{"formula": "HfGeO4 (hafnium germanate)", "sg": "P4/nbm, tetragonal", "case": "(100)-oriented surface, 12.7 Å thick layer", "xc": "DFT-PBEsol", "electron affinity (EA) [eV]": 3.98}
{"formula": "Nb2B3", "sg": "C2/c", "xc": "DFT (r2SCAN)", "DOS near E_F (about ±0.4 eV) [states/eV per atom]": 0.275}
{"formula": "hcp hafnium", "xc": "DFT (r2SCAN)", "DOS near E_F (about ±0.2 eV) [states/eV per atom]": 0.669}
{"formula": "Ga6PAs2Sb3", "sg": "P1, triclinic", "case": "neutral V_Ga (site 2 of 6), 24-atom cell, chemical potentials of the pure elements", "xc": "revTPSS", "remark": "doubtful: it includes the strain energy of another functional's geometry", "formation energy E_f [eV]": 1.65}
{"formula": "In2Ni9La", "sg": "P4/mbm, tetragonal", "case": "(100)-oriented surface, 8.2 Å thick layer", "xc": "DFT (r2SCAN)", "surface energy [J/m^2]": 1.80}
{"formula": "RuRbCl6", "sg": "R-3m, rhombohedral", "case": "Br_Cl, 1 in every 24 substituted", "xc": "r2SCAN0", "calculated largest eigenvalue gap in the neighborhood of the Fermi level [eV]": 2.586, "calculated electronic gap between occupied and empty levels [eV]": 2.586, "net μ_spin per cell [μB]": 0.000, "maximum atom-resolved spin moment [μB]": 2.136}
{"formula": "ZrBi2CaO6", "sg": "R3, rhombohedral", "case": "neutral Ca_i, 30-atom host supercell", "xc": "DFT-PBEsol", "calculated largest eigenvalue gap in the neighborhood of the Fermi level [eV]": 1.069, "calculated electronic gap between occupied and empty levels [eV]": 1.069}
{"formula": "V4C2Si", "sg": "Cmcm, orthorhombic", "case": "Ge_Si, 1 in every 6 substituted", "xc": "DFT (r2SCAN)", "DOS near E_F (about ±0.4 eV) [states/eV per atom]": 0.570}
{"formula": "Cd2HgO3", "sg": "R-3m", "case": "(10-10) surface, 5.9 Å film", "xc": "DFT-PBEsol", "surface energy [J/m^2]": 0.65}
{"formula": "Mg2CaS3", "sg": "Immm, orthorhombic", "xc": "DFT-PBEsol", "cell volume per atom [Å³/atom]": 19.1}
{"formula": "Ca2GeS4", "sg": "Fddd, orthorhombic", "case": "(010)-oriented surface, 12.1 Å thick layer", "xc": "HISS+SOC", "electron affinity (EA) [eV]": 3.38}
{"formula": "Na2K2SeTe", "sg": "P4mm, tetragonal", "case": "Rb_Na, 1 in every 8 substituted", "xc": "DFT-PBEsol", "substitution energy [eV]": 0.62}